Relaxed structures from a DFT study of F on N's site at the threading screw (c-type) dislocation in GaN (P63mc)

They can include metastable forms and reference structures, such as a clean host or a free molecule. Learned potentials proposed many of the starting structures, and made any amorphous part.

The defect in the dipole's cell (FGa336N335, charge -1, net moment 1 μB), relaxed in r2SCAN:
672
Lattice="17.5781 -19.2567 2.5678 20.6375 19.2567 -2.5087 0 0 10.3674" pbc="T T T"
N 15.421 13.238 -1.387
N 16.98 10.512 -1.334
N 23.31 10.567 -1.301
N 24.896 13.33 -1.288
N 20.14 10.551 -1.238
N 18.553 13.308 -1.181
N 21.723 13.324 -1.155
N 23.296 16.093 -0.984
Ga 13.748 8.687 -0.912
Ga 26.518 8.728 -0.888
N 20.124 16.081 -0.938
Ga 15.361 11.413 -0.79
Ga 15.341 5.944 -0.655
Ga 24.915 5.99 -0.679
Ga 16.945 8.688 -0.678
Ga 23.326 8.729 -0.666
Ga 24.924 11.476 -0.729
Ga 20.135 8.715 -0.594
Ga 18.538 11.455 -0.612
Ga 21.73 11.47 -0.592
Ga 16.94 14.201 -0.564
Ga 18.54 5.958 -0.506
Ga 21.73 5.975 -0.512
Ga 20.129 14.212 -0.452
Ga 23.322 14.221 -0.504
Ga 16.948 3.211 -0.325
Ga 20.138 3.222 -0.279
Ga 23.32 3.237 -0.349
N 4.252 3.242 -0.247
Ga 18.524 16.955 -0.229
Ga 21.708 16.965 -0.217
Ga 12.194 0.461 0.023
Ga 15.378 0.466 -0.007
Ga 18.558 0.469 0.003
Ga 21.722 0.479 0.008
Ga 24.857 0.493 -0.015
N 32.818 3.223 0.015
N 7.495 3.23 0.062
N 9.262 0.388 0.237
Ga 2.635 2.29 0.236
Ga 23.378 -2.266 0.372
Ga 5.828 2.287 0.357
Ga 34.46 2.27 0.39
N 28.222 -3.26 0.476
Ga 13.822 -2.284 0.483
N 9.05 5.95 0.505
N 31.223 5.966 0.473
Ga 26.555 -2.25 0.612
Ga 31.243 2.22 0.641
N 29.567 3.193 0.648
N 10.617 8.703 0.698
N 29.654 8.734 0.735
Ga 24.97 -5.024 0.778
N 8.947 -3.146 0.779
N 10.736 3.214 0.81
Ga 32.866 5.02 0.845
N 7.429 -5.924 0.922
Ga 12.241 -5.024 0.91
Ga 10.632 -2.244 0.94
Ga 9.049 2.385 0.876
Ga 7.392 5.032 0.876
N 28.058 5.972 0.926
F 30.229 -0.943 1.035
N 12.218 5.944 0.975
N 13.788 8.696 1.043
Ga 10.647 -7.771 1.142
Ga 26.556 -7.802 1.08
N 26.482 8.737 1.068
Ga 28.12 -5.07 1.185
N 31.475 -3.336 1.154
Ga 8.983 7.779 1.152
N 15.386 11.44 1.163
N 24.896 11.5 1.226
N 5.815 -3.164 1.32
N 26.441 3.234 1.332
Ga 29.698 4.999 1.302
N 15.366 5.92 1.302
N 24.88 5.981 1.274
N 16.96 8.687 1.276
N 23.303 8.733 1.288
N 18.548 11.467 1.342
Ga 29.734 -7.816 1.448
Ga 9.061 -4.986 1.365
N 13.794 3.137 1.441
Ga 10.579 5.024 1.394
N 18.544 5.935 1.448
N 21.717 5.956 1.442
N 20.131 8.711 1.359
N 21.719 11.485 1.361
N 16.969 14.228 1.391
Ga 7.476 -7.772 1.499
N 34.534 -3.179 1.535
Ga 29.76 -2.607 1.512
Ga 12.16 7.786 1.54
Ga 28.112 7.8 1.543
N 20.134 14.238 1.502
N 23.306 14.254 1.451
N 16.962 3.166 1.632
N 23.302 3.197 1.605
Ga 31.371 -5.146 1.699
N 7.164 -0.372 1.667
N 27.917 0.42 1.684
N 20.136 3.183 1.677
Ga 13.75 10.538 1.652
Ga 26.52 10.566 1.717
N 18.543 16.994 1.726
N 21.712 17.002 1.738
Ga 5.875 -5.032 1.788
N 4.171 -0.391 1.811
Ga 28.028 2.248 1.849
Ga 26.509 5.077 1.81
Ga 15.343 7.782 1.843
Ga 24.921 7.822 1.848
Ga 7.397 -2.254 1.892
N 1.041 -0.41 1.86
N 32.96 -0.373 1.876
N 36.109 -0.416 1.931
N 15.402 0.395 1.949
N 24.862 0.42 1.937
Ga 13.747 5.027 1.871
Ga 16.947 10.527 1.899
Ga 23.328 10.565 1.93
Ga 15.36 13.262 1.853
Ga 24.926 13.318 1.94
N 12.245 0.29 1.979
N 18.566 0.419 1.959
N 21.727 0.427 1.964
Ga 18.541 7.791 2
Ga 21.733 7.808 2.002
Ga 20.135 10.55 1.992
Ga 18.535 13.291 2.048
Ga 12.225 2.219 2.057
Ga 16.945 5.041 2.099
Ga 23.329 5.065 2.079
Ga 21.729 13.305 2.075
Ga 4.25 -2.28 2.193
Ga 32.911 -2.294 2.152
N 2.626 2.353 2.193
Ga 20.14 5.052 2.162
Ga 23.32 16.057 2.243
N 15.407 -16.022 2.31
N 18.617 -16.019 2.255
N 17.007 -2.338 2.278
N 20.194 -2.329 2.258
N 23.386 -2.328 2.332
Ga 8.805 0.344 2.311
Ga 15.375 2.288 2.319
Ga 24.918 2.317 2.257
N 5.807 2.38 2.306
Ga 20.123 16.043 2.29
N 13.831 -2.361 2.435
Ga 18.555 2.3 2.396
Ga 21.739 2.31 2.389
N 34.468 2.349 2.351
N 17.005 -13.285 2.506
N 20.214 -13.282 2.513
N 18.608 -5.073 2.484
N 21.804 -5.068 2.53
N 18.609 -10.547 2.608
N 17.009 -7.812 2.631
N 20.21 -7.808 2.616
N 15.414 -5.081 2.585
N 26.603 -2.333 2.578
Ga 2.61 0.463 2.595
Ga 5.72 0.474 2.589
N 31.268 2.417 2.632
N 13.794 -13.284 2.656
N 23.426 -13.288 2.694
N 15.404 -10.549 2.686
N 21.815 -10.546 2.685
N 25.001 -5.055 2.734
Ga 16.994 -0.454 2.7
Ga 20.159 -0.446 2.7
Ga 23.322 -0.432 2.72
Ga 26.518 -0.384 2.688
Ga 34.537 0.446 2.696
Ga 37.678 0.456 2.676
Ga 17.018 -16.971 2.807
N 13.81 -7.815 2.796
N 23.411 -7.803 2.754
Ga 13.839 -0.46 2.755
Ga 31.536 0.563 2.834
N 8.964 2.27 2.832
N 7.422 5.06 2.829
N 32.855 5.1 2.799
N 25.015 -10.551 2.918
N 12.197 -10.537 2.911
N 12.229 -5.09 2.862
N 10.676 -2.421 2.901
N 26.6 -7.797 3.037
Ga 18.609 -3.202 2.977
Ga 21.791 -3.192 3.009
Ga 4.205 3.215 2.98
Ga 15.417 -14.224 3.128
Ga 18.608 -14.219 3.063
N 10.607 -7.77 3.099
N 28.193 -5.043 3.145
Ga 15.439 -3.211 3.067
Ga 10.715 -0.536 3.11
N 9.03 7.767 3.11
Ga 21.793 -14.219 3.15
Ga 17.015 -11.469 3.239
Ga 20.201 -11.464 3.242
Ga 17.024 -5.961 3.204
Ga 20.204 -5.952 3.181
Ga 24.982 -3.162 3.175
Ga 32.895 3.223 3.222
Ga 15.428 -8.719 3.343
Ga 18.612 -8.712 3.257
Ga 21.795 -8.706 3.323
Ga 23.386 -5.942 3.308
N 9.008 -4.99 3.326
Ga 7.377 3.18 3.275
N 29.636 5.041 3.263
Ga 13.825 -11.469 3.388
Ga 23.383 -11.466 3.404
N 29.781 -7.797 3.406
Ga 13.85 -5.975 3.385
Ga 12.299 -3.241 3.366
N 29.872 -2.425 3.415
N 10.625 4.971 3.356
Ga 24.973 -8.709 3.539
N 7.431 -7.752 3.457
N 12.201 7.752 3.498
N 28.066 7.8 3.5
Ga 12.235 -8.708 3.571
Ga 26.55 -5.943 3.606
N 13.786 10.528 3.607
Ga 10.644 -11.474 3.68
Ga 10.652 -5.935 3.728
N 31.403 -5.08 3.651
N 5.843 -4.979 3.746
Ga 28.137 -3.185 3.697
Ga 8.978 5.927 3.729
Ga 31.286 5.946 3.697
N 26.485 10.568 3.673
N 27.949 2.296 3.806
N 13.792 4.985 3.829
N 26.452 5.065 3.767
N 15.373 7.763 3.798
N 24.889 7.814 3.802
N 15.377 13.301 3.802
Ga 9.061 -8.697 3.902
Ga 28.146 -8.712 3.871
N 7.428 -2.171 3.852
Ga 29.629 3.209 3.857
Ga 10.57 8.701 3.925
N 16.963 10.534 3.851
N 20.135 10.555 3.946
N 23.308 10.569 3.884
N 24.894 13.33 3.896
Ga 29.732 -5.96 4.037
Ga 9.077 -3.167 3.984
Ga 29.822 -0.587 4.008
N 12.239 2.177 4.002
Ga 10.563 3.138 4.003
N 23.299 5.043 4.033
N 18.549 7.78 3.953
N 21.72 7.798 3.955
Ga 29.7 8.719 3.962
N 18.542 13.315 4.003
N 21.719 13.327 4.029
Ga 7.476 -5.932 4.149
N 4.254 -2.232 4.149
N 32.968 -2.25 4.11
N 16.962 5.012 4.053
N 20.134 5.028 4.115
N 24.866 2.285 4.214
Ga 12.151 5.932 4.202
Ga 28.107 5.968 4.154
N 20.114 16.086 4.246
N 23.292 16.094 4.2
N 15.378 2.247 4.273
N 21.72 2.275 4.343
Ga 13.747 8.699 4.27
Ga 26.52 8.727 4.295
Ga 31.35 -3.268 4.383
N 18.552 2.265 4.35
Ga 15.342 11.454 4.388
Ga 5.895 -3.177 4.545
N 2.653 0.503 4.548
N 5.852 0.536 4.521
Ga 15.341 5.949 4.528
Ga 24.916 5.994 4.505
Ga 16.938 8.702 4.504
Ga 23.325 8.731 4.519
Ga 24.923 11.476 4.454
N 37.691 0.496 4.629
Ga 26.491 3.27 4.557
Ga 20.132 8.718 4.59
Ga 18.532 11.462 4.572
Ga 21.727 11.472 4.592
Ga 16.929 14.213 4.621
N 13.772 -0.509 4.71
N 16.971 -0.491 4.655
N 20.151 -0.483 4.654
N 23.31 -0.48 4.675
N 26.422 -0.471 4.674
N 34.533 0.493 4.652
Ga 13.74 3.2 4.663
Ga 18.539 5.962 4.677
Ga 21.73 5.978 4.672
Ga 20.123 14.215 4.732
Ga 23.319 14.222 4.68
N 17.019 -16.914 4.765
Ga 34.506 -3.221 4.753
Ga 28.037 0.53 4.835
N 31.4 0.51 4.803
Ga 23.324 3.24 4.832
N 18.595 -3.227 4.932
Ga 7.507 -0.405 4.906
N 4.253 3.242 4.937
Ga 16.95 3.212 4.858
Ga 20.141 3.223 4.905
N 18.609 -14.171 5.017
N 15.389 -3.232 5.024
N 21.801 -3.223 4.966
Ga 4.261 -0.45 5.045
Ga 18.512 16.96 4.955
Ga 21.702 16.965 4.967
N 15.411 -14.172 5.084
N 21.804 -14.165 5.104
N 20.21 -5.963 5.135
N 25.019 -3.212 5.139
Ga 1.066 -0.461 5.091
Ga 32.945 -0.491 5.14
N 10.463 -0.406 5.09
N 17.008 -11.437 5.193
N 20.21 -11.435 5.195
N 18.61 -8.701 5.211
N 17.004 -5.965 5.158
Ga 36.107 -0.471 5.162
Ga 12.195 0.462 5.207
Ga 15.381 0.467 5.178
Ga 18.564 0.47 5.188
Ga 21.738 0.482 5.194
Ga 24.894 0.512 5.151
N 7.495 3.23 5.246
N 32.844 3.254 5.18
N 13.807 -11.432 5.343
N 15.405 -8.7 5.297
N 21.815 -8.702 5.277
N 13.794 -5.961 5.341
N 23.419 -5.961 5.265
N 12.165 -3.206 5.33
N 23.411 -11.447 5.358
N 9.262 0.388 5.421
Ga 2.636 2.29 5.421
Ga 15.429 -16.052 5.538
Ga 18.608 -16.046 5.484
N 12.198 -8.698 5.528
N 25.016 -8.715 5.495
Ga 17.005 -2.284 5.507
Ga 20.194 -2.278 5.486
Ga 5.829 2.286 5.541
N 10.607 -11.457 5.637
N 26.621 -5.951 5.564
Ga 23.384 -2.26 5.559
Ga 34.466 2.275 5.574
Ga 17.014 -13.297 5.735
Ga 20.196 -13.292 5.742
N 10.589 -5.933 5.688
Ga 18.61 -5.033 5.714
N 28.266 -3.152 5.654
Ga 13.823 -2.283 5.667
N 9.05 5.949 5.688
N 31.231 5.973 5.657
Ga 18.608 -10.541 5.838
N 28.196 -8.728 5.828
Ga 20.204 -7.784 5.847
Ga 15.424 -5.038 5.815
Ga 21.798 -5.025 5.76
Ga 26.57 -2.216 5.78
Ga 31.279 2.295 5.837
N 29.586 3.224 5.806
Ga 13.835 -13.292 5.882
Ga 23.377 -13.299 5.92
Ga 15.424 -10.542 5.915
Ga 21.793 -10.539 5.914
N 9.018 -8.696 5.858
Ga 17.018 -7.789 5.861
N 10.617 8.701 5.881
N 29.653 8.734 5.918
Ga 13.831 -7.791 6.026
Ga 23.391 -7.78 5.983
N 29.785 -5.954 5.992
Ga 24.98 -5.005 5.963
N 8.946 -3.145 5.963
N 10.736 3.213 5.994
Ga 32.878 5.034 6.037
Ga 12.235 -10.544 6.137
Ga 24.978 -10.55 6.145
N 7.428 -5.924 6.106
Ga 12.241 -5.023 6.093
Ga 10.632 -2.244 6.124
Ga 9.049 2.384 6.059
Ga 7.392 5.032 6.059
N 28.062 5.969 6.11
N 12.218 5.942 6.158
N 13.79 8.693 6.226
Ga 10.648 -7.771 6.326
Ga 26.568 -7.775 6.262
N 31.364 -3.158 6.33
Ga 8.983 7.778 6.335
N 26.482 8.734 6.251
N 15.39 11.434 6.341
Ga 28.151 -4.977 6.363
N 24.897 11.498 6.41
Ga 9.061 -4.985 6.549
N 5.813 -3.164 6.503
N 26.48 3.182 6.507
Ga 29.709 5.015 6.495
N 15.368 5.918 6.485
N 24.895 5.962 6.459
N 16.961 8.684 6.458
N 20.134 8.708 6.543
N 23.308 8.725 6.472
N 18.55 11.466 6.525
N 21.722 11.482 6.545
Ga 29.734 -7.786 6.632
N 13.796 3.136 6.624
Ga 10.58 5.023 6.577
N 18.547 5.932 6.631
N 21.724 5.949 6.626
N 16.974 14.23 6.576
N 23.308 14.253 6.634
Ga 7.476 -7.772 6.683
N 34.513 -3.168 6.714
Ga 29.743 -2.162 6.743
Ga 12.16 7.785 6.723
Ga 28.111 7.799 6.727
N 20.136 14.238 6.685
N 28.272 0.358 6.837
N 16.967 3.164 6.815
N 23.327 3.182 6.791
Ga 13.754 10.532 6.833
Ga 31.319 -5.027 6.862
N 7.163 -0.372 6.851
N 20.147 3.178 6.86
Ga 26.52 10.564 6.901
N 18.55 16.995 6.908
N 21.715 17.002 6.921
Ga 5.875 -5.032 6.972
N 1.03 -0.409 7.045
N 4.167 -0.391 6.995
Ga 28.122 2.293 7.003
Ga 26.525 5.053 6.996
Ga 15.345 7.78 7.026
Ga 24.927 7.811 7.031
Ga 15.37 13.251 7.026
Ga 7.396 -2.254 7.076
N 32.908 -0.384 7.095
N 36.08 -0.409 7.118
N 15.408 0.394 7.133
N 18.582 0.417 7.143
N 21.769 0.423 7.149
N 24.981 0.407 7.116
Ga 13.748 5.026 7.055
Ga 16.95 10.522 7.08
Ga 23.331 10.56 7.113
Ga 24.927 13.317 7.124
N 29.566 -0.258 7.181
N 12.248 0.29 7.162
Ga 12.227 2.219 7.241
Ga 18.543 7.788 7.183
Ga 21.736 7.804 7.186
Ga 20.137 10.547 7.176
Ga 18.539 13.29 7.232
Ga 16.948 5.04 7.283
Ga 20.144 5.049 7.346
Ga 23.337 5.056 7.264
Ga 21.731 13.303 7.258
N 18.619 -16.018 7.439
Ga 4.248 -2.28 7.377
N 20.206 -2.328 7.442
Ga 32.897 -2.29 7.36
N 2.623 2.352 7.376
Ga 23.322 16.057 7.426
N 15.413 -16.02 7.495
N 17.013 -2.337 7.461
N 23.414 -2.328 7.517
Ga 8.805 0.343 7.495
Ga 15.378 2.287 7.503
Ga 24.945 2.306 7.456
N 34.448 2.349 7.534
N 5.805 2.379 7.49
Ga 20.127 16.043 7.473
N 13.834 -2.361 7.618
Ga 18.562 2.299 7.58
Ga 21.752 2.306 7.574
N 17.008 -13.283 7.689
N 20.215 -13.282 7.697
N 18.611 -5.07 7.667
N 21.81 -5.064 7.714
N 13.801 -13.275 7.839
N 18.61 -10.545 7.791
N 17.011 -7.81 7.814
N 20.212 -7.806 7.8
N 15.416 -5.079 7.768
N 26.66 -2.359 7.753
Ga 2.604 0.463 7.779
Ga 5.718 0.473 7.772
Ga 31.357 0.581 7.818
N 31.23 2.474 7.803
N 23.426 -13.288 7.877
N 15.407 -10.545 7.869
N 21.816 -10.545 7.869
N 23.412 -7.801 7.938
N 25.009 -5.052 7.918
Ga 13.843 -0.46 7.938
Ga 17.003 -0.454 7.883
Ga 20.182 -0.445 7.882
Ga 23.379 -0.433 7.902
Ga 26.605 -0.43 7.915
Ga 34.493 0.45 7.895
Ga 37.662 0.456 7.86
Ga 17.022 -16.97 7.993
N 13.811 -7.813 7.98
N 12.23 -5.09 8.046
N 8.963 2.269 8.015
N 7.42 5.058 8.012
N 32.853 5.092 7.993
N 25.015 -10.552 8.101
N 12.199 -10.533 8.094
N 10.678 -2.421 8.084
Ga 18.609 -14.218 8.247
N 26.601 -7.801 8.218
Ga 18.616 -3.2 8.16
Ga 21.807 -3.187 8.193
Ga 4.202 3.213 8.163
Ga 15.42 -14.221 8.312
Ga 21.794 -14.219 8.334
N 10.607 -7.769 8.283
N 28.207 -5.062 8.323
Ga 15.442 -3.21 8.251
Ga 10.716 -0.535 8.293
N 9.027 7.761 8.293
Ga 17.016 -11.468 8.423
Ga 20.202 -11.463 8.425
Ga 18.613 -8.71 8.441
Ga 17.027 -5.959 8.388
Ga 20.208 -5.949 8.364
Ga 25.013 -3.16 8.366
Ga 32.866 3.207 8.423
Ga 15.43 -8.717 8.527
Ga 21.797 -8.705 8.506
Ga 23.392 -5.939 8.491
N 9.008 -4.99 8.51
Ga 12.3 -3.241 8.55
Ga 7.376 3.178 8.458
N 10.623 4.968 8.539
N 29.626 5.042 8.457
Ga 13.829 -11.463 8.573
Ga 23.383 -11.466 8.587
N 7.431 -7.753 8.64
N 29.784 -7.805 8.588
Ga 13.851 -5.974 8.569
Ga 24.973 -8.71 8.72
N 29.937 -2.43 8.709
N 12.201 7.745 8.681
N 28.063 7.802 8.684
Ga 12.236 -8.705 8.755
Ga 26.559 -5.948 8.779
N 31.415 -5.091 8.812
N 13.792 10.511 8.791
Ga 10.647 -11.468 8.864
Ga 10.653 -5.935 8.912
N 5.843 -4.98 8.93
Ga 28.208 -3.222 8.877
N 27.931 2.267 8.944
N 26.448 5.055 8.948
Ga 8.976 5.922 8.913
Ga 31.281 5.943 8.883
N 26.485 10.568 8.856
N 7.428 -2.171 9.035
N 13.792 4.982 9.012
N 15.376 7.756 8.982
N 24.889 7.811 8.985
Ga 9.061 -8.697 9.086
Ga 28.147 -8.715 9.053
Ga 29.6 3.205 9.069
N 18.555 7.772 9.136
N 21.722 7.795 9.139
Ga 10.568 8.69 9.109
Ga 29.699 8.718 9.145
Ga 29.748 -5.971 9.215
Ga 9.078 -3.166 9.167
N 12.237 2.175 9.186
Ga 10.561 3.135 9.186
N 16.963 5.009 9.237
N 23.298 5.039 9.216
Ga 7.476 -5.932 9.333
N 32.985 -2.255 9.312
N 4.255 -2.233 9.333
N 20.135 5.025 9.298
Ga 28.099 5.97 9.338
Ga 29.745 -0.613 9.364
N 24.86 2.27 9.407
Ga 12.15 5.927 9.386
N 15.376 2.245 9.456
N 18.55 2.263 9.534
N 21.715 2.273 9.527
Ga 31.4 -3.309 9.583
Ga 5.895 -3.177 9.728
N 2.651 0.503 9.731
N 5.851 0.536 9.705
Ga 26.498 3.252 9.746
N 26.322 -0.558 9.839
N 16.966 -0.493 9.837
N 20.139 -0.487 9.834
N 23.279 -0.49 9.848
N 31.366 0.52 9.76
N 34.516 0.492 9.841
N 37.685 0.495 9.812
Ga 13.739 3.198 9.847
N 17.011 -16.914 9.949
Ga 34.519 -3.22 9.946
N 13.77 -0.51 9.894
N 18.592 -3.229 10.115
N 21.795 -3.228 10.149
Ga 7.506 -0.405 10.089
N 18.606 -14.172 10.201
N 15.388 -3.233 10.207
Ga 4.26 -0.45 10.228
Ga 27.925 0.448 10.167
N 15.408 -14.175 10.267
N 21.801 -14.167 10.287
N 17.002 -5.966 10.342
N 20.207 -5.966 10.319
N 25.007 -3.238 10.326
Ga 1.062 -0.46 10.273
Ga 32.881 -0.462 10.271
Ga 36.095 -0.471 10.342
N 10.463 -0.406 10.273
N 17.007 -11.439 10.376
N 20.208 -11.438 10.378
N 18.608 -8.703 10.394
N 23.41 -5.972 10.447
N 23.407 -11.452 10.541
N 13.806 -11.435 10.527
N 15.404 -8.701 10.481
N 21.811 -8.707 10.46
N 13.793 -5.962 10.525
N 12.164 -3.206 10.513
Ga 15.416 -16.056 10.72
Ga 18.603 -16.048 10.667
N 12.197 -8.699 10.712
N 25.007 -8.729 10.677
N 26.599 -5.99 10.74
Ga 17.003 -2.285 10.69
Ga 20.19 -2.279 10.669
N 10.605 -11.458 10.821
Ga 17.011 -13.3 10.918
Ga 20.194 -13.294 10.926
N 10.589 -5.933 10.871
Ga 18.608 -5.034 10.897
Ga 21.794 -5.029 10.943
Ga 18.606 -10.543 11.022
N 9.018 -8.696 11.042
N 28.191 -8.743 11.011
Ga 17.017 -7.79 11.045
Ga 20.202 -7.787 11.03
Ga 15.423 -5.038 10.999
Ga 13.831 -13.296 11.067
Ga 23.375 -13.303 11.104
Ga 15.423 -10.544 11.099
Ga 21.791 -10.543 11.098
Ga 13.83 -7.791 11.21
Ga 23.385 -7.788 11.166
N 29.79 -5.99 11.177
Ga 24.974 -10.559 11.329
Ga 12.234 -10.546 11.321
